Compound	Space group	Theory	Remark	Result
BaMg₂Ga₂N₄ (barium magnesium gallium nitride)	Cm	r2SCAN meta-GGA	-	electron band mass 0.26 m_0
LaPd₂Zn₂ intermetallic	I4/mmm	r2SCAN meta-GGA	-	EFG Vzz (La) 7.38 ×10²¹ V/m²; La quadrupolar asymmetry parameter ηQ 0.00; magnitude of e²qQ/h at the La site 36.8 MHz; max. NQR freq. (La) 7.88 MHz; EFG Vzz (Pd) -6.91 ×10²¹ V/m²; Pd quadrupolar asymmetry parameter ηQ 0.00
Rb₂PaO₄ (rubidium protactinium oxide)	I4/mmm	r2SCAN meta-GGA	-	theoretical band gap of the insulating spin channel 3.81 eV
SmGaSb₂ (samarium gallium antimonide)	C222₁	r2SCAN+rVV10	-	EFG Vzz (Ga) -6.61 ×10²¹ V/m²; Ga quadrupolar asymmetry parameter ηQ 0.23; magnitude of e²qQ/h at the Ga site 27.3 MHz; max. NQR freq. (Ga) 13.8 MHz
MnHf₄(PO₄)₆	R3̄	r2SCAN+U	-	cell volume per atom 14.1 Å^3/atom
LaCuSiN	P4/nmm	r2SCAN meta-GGA	metallic, and in good metals electrons carry most of the heat	K/μ 1.75; P-wave velocity VP 5.98 km s⁻¹; shear-wave speed cs 3.40 km s⁻¹; average sound velocity 3.78 km s⁻¹; θ_Debye 449 K; minimum lattice thermal conductivity 1.1 W/m-K
NbVGaC (niobium vanadium gallium carbide)	P6̄m2	r2SCAN meta-GGA	-	density of states at the Fermi energy 0.46 per eV per atom
CoAu₂Zn₅ intermetallic	I4/mmm	r2SCAN meta-GGA	-	normalized volume derivative of the magnetic moment, (V/M)(dM/dV) 0.70; inverse volume compressibility 124 GPa